- reaction Ru(MeCp)2(g) + 5 H2(g) → Ru(s) + 6 C2H4(g): rev-vdW-DF2 (remark: this method missed its lab check, putting depositions too far uphill) ΔEel for the reaction 1.25 eV, ΔrG at 200 °C, pi = 1 bar for every gas 0.86 eV, ΔrG at 300 °C, pi = 1 bar for every gas 0.65 eV, ΔrG at 400 °C, pi = 1 bar for every gas 0.47 eV
- reaction 1/2 [RhCl(CO)2]2(g) → Rh(s) + 2 CO(g) + Cl(g): optB88-vdW//rev-vdW-DF2 (remark: this method missed its lab check, putting depositions too far uphill) ΔEel for the reaction 3.83 eV, ΔrG at 200 °C, pi = 1 bar for every gas 2.15 eV, ΔrG at 300 °C, pi = 1 bar for every gas 1.83 eV, ΔrG at 400 °C, pi = 1 bar for every gas 1.51 eV
- MoBr4(g) + 2 HCOOH(g) → Mo(s) + 2 CO2(g) + 4 HBr(g): rev-vdW-DF2 (remark: this method missed its lab check, putting depositions too far uphill) ΔEel for the reaction 0.85 eV, ΔrG at 200 °C, pi = 1 bar for every gas -1.22 eV, ΔrG at 300 °C, pi = 1 bar for every gas -1.57 eV, ΔrG at 400 °C, pi = 1 bar for every gas -1.91 eV
- the reaction IrF6(g) + 3 H2O(g) → Ir(s) + 3/2 O2(g) + 6 HF(g): r2SCAN+rVV10//rev-vdW-DF2 (remark: this method missed its lab check, putting depositions too far uphill) ΔEel for the reaction 1.55 eV, ΔrG at 200 °C, pi = 1 bar for every gas -0.97 eV, ΔrG at 300 °C, pi = 1 bar for every gas -1.45 eV, ΔrG at 400 °C, pi = 1 bar for every gas -1.93 eV